{"compound": "(100) intermetallic BaNi₂Ga₂ surface", "space_group": "I4/mmm", "system": "6.2 Å film", "method": "r2SCAN+rVV10", "calculated band gap [eV]": 0.00}
{"compound": "intermetallic ScZrInGa", "space_group": "P4mm", "method": "DFT-PBEsol", "volume [Å³ per atom]": 19.7}
{"compound": "Rb₂YScS₄ (rubidium yttrium scandium sulfide)", "system": "(11-20) film, about 8 Å thick", "method": "MS0", "ionization potential [eV]": 4.61}
{"compound": "Cr₄SnS₈ (chromium tin sulfide)", "space_group": "F-43m", "system": "(001) facet, 15.0 Å film", "method": "hybrid DFT (HSE06)", "remark": "doubtful", "electron affinity [eV]": 5.65}